Computed values

InAu<sub>4</sub>Y (space group Cmmm) / DFT (r2SCAN) / ε<sub>1</sub> at 633 nm -6.7 / optical dielectric constant (imaginary part, 633 nm) 21
CaAuIn3 (space group P21/m) / DFT (r2SCAN) / ε<sub>1</sub> at 633 nm -11 / optical dielectric constant (imaginary part, 633 nm) 26
NiMoTi<sub>2</sub> (space group P4/mmm) / DFT (r2SCAN) / ε<sub>1</sub> at 633 nm 2.0 / optical dielectric constant (imaginary part, 633 nm) 35
AlAgY<sub>2</sub> (space group P4/mmm) / DFT (r2SCAN) / ε<sub>1</sub> at 633 nm -3.8 / optical dielectric constant (imaginary part, 633 nm) 23
NbTa<sub>2</sub>Si<sub>6</sub> (space group C222) / DFT (r2SCAN) / ε<sub>1</sub> at 633 nm 20 / optical dielectric constant (imaginary part, 633 nm) 15
PbAgY (space group P-62m) / DFT (r2SCAN) / ε<sub>1</sub> at 633 nm 11 / optical dielectric constant (imaginary part, 633 nm) 21
LaMnC (space group P4/nmm) / r2SCAN+rVV10 / ε<sub>1</sub> at 633 nm -3.0 / optical dielectric constant (imaginary part, 633 nm) 15
BiTi2Se6 (space group C2/m) / r2SCAN+rVV10 / ε<sub>1</sub> at 633 nm 4.6 / optical dielectric constant (imaginary part, 633 nm) 10